Computed values

compound & space group & measured & theory & bulk modulus [GPa] \\
\hline
scandium sulfide ScS2 & P-1 & - & DFT-r2SCAN & 61 \\
lanthanum gallium nitride La2GaN3 & C2/c & - & DFT-r2SCAN & 132 \\
scandium bismuth antimonide Sc4Bi3Sb & Pm-3m & - & r2SCAN+rVV10 & 67 \\
pyrochlore Sn2Ta2O7 & - & - & DFT-r2SCAN & 166 \\
Fe-Ni-Pt compound Fe4Ni5Pt3 & Pmmm & - & DFT-r2SCAN & 208 \\
sellaite (magnesium fluoride) & - & bulk modulus 101.9 GPa (adiabatic) & DFT-r2SCAN & 105 \\
silver copper rhenium chloride AgCuReCl6 & R-3 & - & r2SCAN+rVV10 & 26 \\
Zn3(OH)2S2 & Fdd2 & - & r2SCAN+rVV10 & 71 \\
nickel iridium oxide NiIr3O6 & P2/m & - & DFT-r2SCAN & 235 \\
IrSiTe & Fdd2 & - & r2SCAN+rVV10 & 148 \\
Sc2ZrN3 & I4/mmm & - & DFT-r2SCAN & 232 \\
Ac6AsS5 & P-3m1 & - & DFT-r2SCAN & 75 \\
BeAl2SiN4 & Pc & - & DFT-r2SCAN & 221 \\
KNaBaCu4O8 & Fmm2 & - & r2SCAN+U & 65 \\
rhodium aluminum germanide RhAlGe & F-43m & - & DFT-r2SCAN & 147 \\
cadmium titanium nitride Cd4Ti8N7 & R-3m & - & DFT-r2SCAN & 153 \\
SrCaGaTaO6 & Pc & - & DFT-r2SCAN & 181 \\
scandium zirconium nitride Sc2Zr3N6 & C2/m & - & DFT-r2SCAN & 189 \\
antifluorite beryllium carbide & - & - & DFT-r2SCAN & 207 \\
yttrium platinum aluminum oxide YPtAlO5 & Pbam & - & DFT-r2SCAN & 182 \\
Zn7BeTeSe7 & P3m1 & - & DFT-r2SCAN & 64 \\
zinc indium tin nitride Zn5In2Sn5N12 & Cm & - & r2SCAN+rVV10 & 149 \\
Re2GaAl & P4mm & - & DFT-r2SCAN & 240 \\
MgHf18N12S15 & Cm & - & DFT-r2SCAN & 118 \\